| compound | case | theory | remark | overall classical barrier height (ZPE excluded) [eV] |
|---|---|---|---|---|
| inward diffusion of N at the stepped Rh(211) surface | the most weakly bound atom of an adsorbed layer of 5.6 N atoms/nm² (4 per cell), with the others left on the surface, from its most stable site on the surface to that up to 2.15 Å deep | r2SCAN+rVV10 on rescaled rev-vdW-DF2 geometries | not checked against measurements; the slab may have a lower magnetic state; metastable, as a structure with two adatoms bonded lies lower | 1.03 |
| inward diffusion of N at the Mo(100) surface | 1.3 N atoms/nm², from its most stable site on the surface to that up to 2.15 Å deep | r2SCAN+rVV10 on rescaled rev-vdW-DF2 geometries | the same calculation in rev-vdW-DF2 missed its lab check; run without spin, though it may be magnetic | 4.15 |